First-principles data

Q: What does rev-vdW-DF2//r²SCAN+rVV10 give for the reaction RuCl2* + PMe3(g) → RuCl2(PMe3)* at the added Ru atom (originally bonded to 3 Ru) on Ru(0001) with an adatom (1.57 nm² cell) (remark: not checked against measurements; a state may be metastable; its electronic state is in doubt)?
A: The reaction energy ΔE for taking up the ligand is -1.64 eV.

Q: What does ωB97M-V//r²SCAN+rVV10 give for the reaction Si* + F* + HCl(g) → SiCl* + HF(g) at a top Si atom (originally bonded to 3 N and 1 F) on β-Si3N4(0001) at a coverage of 6.0 F nm⁻² plus 6.0 NH nm⁻² (1.50 nm² surface cell) (remark: not checked against measurements)?
A: The reaction energy ΔE for taking up the ligand is 0.60 eV.